MgP₂O₆ in P4₃2₁2 was studied in r2SCAN meta-GGA, where its computed direct band gap equals 6.23 eV. Rb₂AgYF₆ in I4/m was studied in r2SCAN meta-GGA, where its computed energy gap equals 3.54 eV. Within r2SCAN, of the electrons alone, BaNbO₂N in Pmc2₁ is found to have an optical refractive index of 2.413 and a birefringence Δn of 0.133. Ba₂HfSi₂O₈ in P4bm was studied in r2SCAN meta-GGA, where its E_form equals -3.35 eV/atom. Within r2SCAN+rVV10, BeV₂O₆ in C2 is found to have a volume per atom of 11.3 Å³ per atom. Within PBEsol, harmonic, ThO(CO₃) in Amm2 is found to have a minimum PBEsol ω_opt at Γ (< 0 if imaginary) of 143 cm-1, an ω_max(Γ) (PBEsol, no NAC) of 1444 cm-1, a minimum phonon wavenumber over wave vectors that double the unit cell (DFT-PBEsol, negative when imaginary) of 47 cm-1, a GGA-PBEsol frequency of the leading phonon instability (negative, 0 if absent) of 0 cm-1, an upper edge of the PBEsol phonon spectrum of 1586 cm-1 and an average phonon wavenumber in GGA-PBEsol of 503 cm-1. Within r2SCAN meta-GGA, CsLaMo₂O₈ in P4/nnc (remark: with a line 89% as strong at 328 cm⁻¹) is found to have a dominant Raman peak position (120–400 cm⁻¹ window) of 314 cm-1. Within r2SCAN meta-GGA, Nb₂MoGe₂ in P4/mbm is found to have a magnetic moment per atom of 0.00 μ_B/atom. ZrSnS₄ in P2/m was studied in r2SCAN+rVV10, where its theoretical density equals 4.05 g cm⁻³, its formation energy with respect to competing phases equals 66 meV/atom and its cohesion energy equals 4.72 eV/atom. Within HSE06 hybrid DFT, SrLuMoH7 in P3m1 is found to have a computed direct band gap of 2.05 eV. phenacite-type Ge₃N₄ was studied in r2SCAN meta-GGA, where its m*_DOS,e equals 0.26 m₀, its effective electron mass mn* in the direction of lowest mass equals 0.24 m₀, its m*e along the heaviest axis equals 0.28 m₀, its splitting between the lowest and next conduction bands at the conduction band minimum equals 1.40 eV, its hole density-of-states effective mass equals 5.79 m₀ and its hole effective mass in the lightest direction equals 1.37 m₀. Within r2SCAN+rVV10, K₂Cu₇Te₆ in R32 is found to have a volume per atom of 25.4 Å³ per atom.